DFT results

At the r2SCAN level, ZrNb₃O₆ [#148] shows a modulus of rigidity (G) of 65 GPa and an elastic modulus of 171 GPa.
According to r2SCAN, ScPtCu₂ [#59] has a modulus of rigidity (G) of 44 GPa and an elastic modulus of 119 GPa.
At the r2SCAN level, NdCuAg [#12] shows a modulus of rigidity (G) of 22 GPa and an elastic modulus of 61 GPa.
At the r2SCAN level, YMn₈Fe₄ [#8] shows a modulus of rigidity (G) of 65 GPa and an elastic modulus of 154 GPa.
According to r2SCAN, WC-type ZrSe has a modulus of rigidity (G) of 78 GPa and an elastic modulus of 193 GPa.
According to r2SCAN, NiIrB [#11] has a modulus of rigidity (G) of 95 GPa and an elastic modulus of 254 GPa.
According to r2SCAN, Ni₇ZnAs₂ [#139] has a modulus of rigidity (G) of 61 GPa and an elastic modulus of 164 GPa.
At the r2SCAN level, BaRhIn₄ [#51] shows a modulus of rigidity (G) of 29 GPa and an elastic modulus of 74 GPa.
According to r2SCAN, Hf₅GaSn₃ [#193] has a modulus of rigidity (G) of 78 GPa and an elastic modulus of 194 GPa.
At the r2SCAN+rVV10 level, CsBiZnTe₃ [#63] shows a modulus of rigidity (G) of 14 GPa and an elastic modulus of 35 GPa.
According to r2SCAN+U, Na₃NbO₄ (sodium orthoniobate) [#31] has a modulus of rigidity (G) of 16 GPa and an elastic modulus of 44 GPa.
At the r2SCAN+U+rVV10 level, KCu₂H₃P₂O₈F₂ [#12] shows a modulus of rigidity (G) of 28 GPa and an elastic modulus of 73 GPa.
According to r2SCAN, PdAu₃ [#139] has a modulus of rigidity (G) of 29 GPa and an elastic modulus of 81 GPa.
At the r2SCAN+rVV10 level, Hf₃ZnN [#63] shows a modulus of rigidity (G) of 105 GPa and an elastic modulus of 260 GPa.
At the r2SCAN+rVV10 level, MnTi₂S₆ [#12] shows a modulus of rigidity (G) of 21 GPa and an elastic modulus of 53 GPa.
According to r2SCAN, Ta₂Au [#69] has a modulus of rigidity (G) of 61 GPa and an elastic modulus of 167 GPa.
At the r2SCAN level, Y₄GaGe₃ [#25] shows a modulus of rigidity (G) of 60 GPa and an elastic modulus of 145 GPa.
According to r2SCAN, ErFe2Al [Pmma] has a modulus of rigidity (G) of 57 GPa and an elastic modulus of 142 GPa.
At the r2SCAN level, Cr₅Ga [#65] shows a modulus of rigidity (G) of 114 GPa and an elastic modulus of 255 GPa.
According to r2SCAN+rVV10, ThZnGe₂ [#139] has a modulus of rigidity (G) of 61 GPa and an elastic modulus of 152 GPa.
According to r2SCAN, Y₃Te₂ [#166] has a modulus of rigidity (G) of 29 GPa and an elastic modulus of 75 GPa.
According to r2SCAN+rVV10, Cd₃Nb₆O₁₁ [#164] has a modulus of rigidity (G) of 64 GPa and an elastic modulus of 174 GPa.
At the r2SCAN+rVV10 level, Sc₅BSe₄ [#166] shows a modulus of rigidity (G) of 50 GPa and an elastic modulus of 126 GPa.
At the r2SCAN+rVV10 level, Zr₂(PO₄)₂(SeO₄) [#7] shows a modulus of rigidity (G) of 34 GPa and an elastic modulus of 81 GPa.
According to r2SCAN, YAlSe3 [Pnma] has a modulus of rigidity (G) of 28 GPa and an elastic modulus of 72 GPa.
According to r2SCAN+rVV10, NbNi₈ [#139] has a modulus of rigidity (G) of 95 GPa and an elastic modulus of 251 GPa.
According to r2SCAN, ScHf₂N₂ [#71] has a modulus of rigidity (G) of 113 GPa and an elastic modulus of 281 GPa.
According to r2SCAN, orthorhombic ErVO₃ has a modulus of rigidity (G) of 95 GPa and an elastic modulus of 247 GPa.
At the r2SCAN+rVV10 level, Y3MgAl2 [P-3m1] shows a modulus of rigidity (G) of 39 GPa and an elastic modulus of 97 GPa.
According to r2SCAN+rVV10, Ca2ZnSe3 [Cc] has a modulus of rigidity (G) of 25 GPa and an elastic modulus of 61 GPa.
At the r2SCAN level, LaTiN₂ [#166] shows a modulus of rigidity (G) of 114 GPa and an elastic modulus of 284 GPa.
According to r2SCAN, NbPdSi [#62] has a modulus of rigidity (G) of 90 GPa and an elastic modulus of 235 GPa.